Simulation summary

PET-OMAD-S (machine-learned potential) gives ZnZrSb$_{2}$ (R3m) an elastic stiffness coefficient c$_{44}$ of 1.22 GPa and a ν$_{VRH}$ of 0.472.
EAM (force field) gives TiTaCo6 (P4/mmm) an elastic stiffness coefficient c$_{44}$ of 99.22 GPa, a ν$_{VRH}$ of 0.336, a longitudinal wave velocity of the polycrystalline aggregate of 5.335 km s⁻¹, a transverse sound velocity v$_{t}$ of the polycrystalline aggregate of 2.649 km s⁻¹ and a Θ$_{D}$ (elastic) of 381.5 K.
PET-MAD-S 1.6 (machine-learned potential) gives Al$_{2}$PAs (R3m) an elastic stiffness coefficient c$_{44}$ of 38.16 GPa.
When Ti (P63/mmc) is measured, the Poisson's ratio is 0.321 (isotropic), the longitudinal speed of sound is 5.99 km/s (298 K) and the Debye temperature is 420 K (low-temperature value). When Ti (phase not stated) is measured, the transverse speed of sound is 3125 m/s (polycrystal, 293 K, isotropic, unbounded solid). r²SCAN gives fcc titanium an elastic stiffness coefficient c$_{44}$ of 66.48 GPa, a ν$_{VRH}$ of 0.343, a longitudinal wave velocity of the polycrystalline aggregate of 5.985 km s⁻¹, a transverse sound velocity v$_{t}$ of the polycrystalline aggregate of 2.927 km s⁻¹ and a Θ$_{D}$ (elastic) of 378.0 K.
Stillinger-Weber (force field) predicts that CdZn$_{2}$S$_{3}$ (P6$_{3}$mc) has an elastic stiffness coefficient c$_{44}$ of 27.79 GPa.
PET-OMat-S (machine-learned potential) gives Al$_{2}$AsSb (R3m) an elastic stiffness coefficient c$_{44}$ of 28.99 GPa.
MACE-MPA-0 (machine-learned potential) predicts that barium aluminum tantalate (Ba$_{2}$AlTaO$_{6}$) (P4/mmm) has an elastic stiffness coefficient c$_{44}$ of 115.6 GPa, a ν$_{VRH}$ of 0.233, a longitudinal wave velocity of the polycrystalline aggregate of 6.208 km s⁻¹, a transverse sound velocity v$_{t}$ of the polycrystalline aggregate of 3.666 km s⁻¹ and a Θ$_{D}$ (elastic) of 509.2 K.
MACE-MPA-0 (machine-learned potential) gives AgCo (P$\bar{6}$m2) an elastic stiffness coefficient c$_{44}$ of 34.65 GPa, a ν$_{VRH}$ of 0.343, a longitudinal wave velocity of the polycrystalline aggregate of 4.583 km s⁻¹, a transverse sound velocity v$_{t}$ of the polycrystalline aggregate of 2.240 km s⁻¹ and a Θ$_{D}$ (elastic) of 305.7 K.
SevenNet-l3i5 (machine-learned potential) gives Ni4AlSi (P-6m2) an elastic stiffness coefficient c$_{44}$ of 28.39 GPa.
GFN1-xTB (tight binding) predicts that In$_{6}$PN$_{5}$ (P31m) has an elastic stiffness coefficient c$_{44}$ of 21.11 GPa, a ν$_{VRH}$ of 0.342, a H$_{V}$ (empirical estimate) of 3.875 GPa, a longitudinal wave velocity of the polycrystalline aggregate of 4.280 km s⁻¹, a transverse sound velocity v$_{t}$ of the polycrystalline aggregate of 2.097 km s⁻¹ and a Θ$_{D}$ (elastic) of 264.0 K.
PET-OMAD-S (machine-learned potential) gives ZrNbCSi (R3m) an elastic stiffness coefficient c$_{44}$ of 47.62 GPa, a ν$_{VRH}$ of 0.340, a longitudinal wave velocity of the polycrystalline aggregate of 6.154 km s⁻¹, a transverse sound velocity v$_{t}$ of the polycrystalline aggregate of 3.030 km s⁻¹ and a Θ$_{D}$ (elastic) of 412.9 K.
PBEsol+D3 predicts that Sr$_{3}$PbF$_{8}$ (Pm$\bar{3}$m) has an elastic stiffness coefficient c$_{44}$ of 30.86 GPa, a ν$_{VRH}$ of 0.325, a longitudinal wave velocity of the polycrystalline aggregate of 4.839 km s⁻¹, a transverse sound velocity v$_{t}$ of the polycrystalline aggregate of 2.466 km s⁻¹ and a Θ$_{D}$ (elastic) of 327.2 K.
Measurements on Ag (Fm-3m) find a C44 of 43.7 GPa (single crystal, 293 K, isothermal). revPBE gives silver (Ag) (Fm$\bar{3}$m) an elastic stiffness coefficient c$_{44}$ of 37.23 GPa.
SevenNet-0 (machine-learned potential) gives Ba2PbHf3O9 (P4/mmm) an elastic stiffness coefficient c$_{44}$ of 79.69 GPa, a ν$_{VRH}$ of 0.267, a longitudinal wave velocity of the polycrystalline aggregate of 5.704 km s⁻¹, a transverse sound velocity v$_{t}$ of the polycrystalline aggregate of 3.217 km s⁻¹ and a Θ$_{D}$ (elastic) of 435.2 K.
PET-OMat-S (machine-learned potential) predicts that Na$_{2}$HfVO$_{4}$ (P4/mmm) has an elastic stiffness coefficient c$_{44}$ of 82.83 GPa, a ν$_{VRH}$ of 0.247, a longitudinal wave velocity of the polycrystalline aggregate of 6.510 km s⁻¹, a transverse sound velocity v$_{t}$ of the polycrystalline aggregate of 3.772 km s⁻¹ and a Θ$_{D}$ (elastic) of 562.0 K.
GGA-PBEsol predicts that InGaSb$_{2}$ (P3m1) (remark: doubtful) has an elastic stiffness coefficient c$_{44}$ of 19.55 GPa, a ν$_{VRH}$ of 0.277, a H$_{V}$ (empirical estimate) of 3.631 GPa, a longitudinal wave velocity of the polycrystalline aggregate of 3.722 km s⁻¹, a transverse sound velocity v$_{t}$ of the polycrystalline aggregate of 2.067 km s⁻¹ and a Θ$_{D}$ (elastic) of 216.9 K.